First-principles data

When ordered NaLiSe$_{0.5}$Te$_{0.5}$ (space group #99) is calculated with PET-OMat-S (machine-learned potential), the G$_{VRH}$ is 16.76 GPa, the VRH Young's modulus is 41.38 GPa, the C$_{11}$ is 55.18 GPa, the C$_{12}$ is 6.51 GPa, the C$_{13}$ is 16.13 GPa and the C$_{33}$ is 46.00 GPa.

We ran PBE on Al$_2$YLuO$_6$ (space group #164) and found that its theoretical density is 5.873 g cm⁻³, its average nearest-neighbour interatomic distance is 1.941 Å, its a is 3.430 Å, its cell length c is 11.48 Å and its ⟨d$_{NN}$⟩ (Lu site, 6-fold coordination) is 2.222 Å.

When monoclinic nickel diphosphide (space group #15) (ε$_{biax}$ = +0.8% in the (100) plane) is calculated with PBEsol (remark: doubtful: the k-points may have missed a band edge, or a crossing of bands), the computed smallest direct gap is 0.456 eV. Experimentally, unstrained NiP2 (C2/c) has an optical gap of 0.73 eV (300 K, direct).

We ran LDA on NiSbTe$_4$ (space group #10) and found that its ΔH$_f$ is -0.05 eV per atom.

When high-temperature tetragonal niobium oxyphosphate (relaxed from P4/nmm) is calculated with rSCAN (remark: doubtful: it includes the strain energy of another functional's geometry), the ΔH$_f$ is -2.76 eV per atom.

When a sheet of InSbSe2Te is calculated with MACE-MPA-0 (machine-learned potential), the ΔH$_f$ is -0.31 eV per atom.

When Si$_{11}$C (space group #6) (ε$_{biax}$ = +1% in the (001) plane) is calculated with LDA, the density of states within about 0.4 eV of the Fermi energy is 0.061 states/eV per atom.

We ran PBEsol on Bi$_2$Ga$_3$Au$_3$ (space group #25) (lattice parameters set to Au$_3$Ga$_3$Sb$_2$ values) and found that its density of states within about 0.2 eV of the Fermi energy is 0.403 states/eV per atom.